Computed values

crystal & symmetry & system & method & density of states within about 0.4 eV of the Fermi energy [states/eV per atom] \\
\hline
A15 triniobium aluminide & Pm$\bar{3}$n & substitutional Pd on the Al site, 1 out of 16 & DFT-PBEsol & 1.200 \\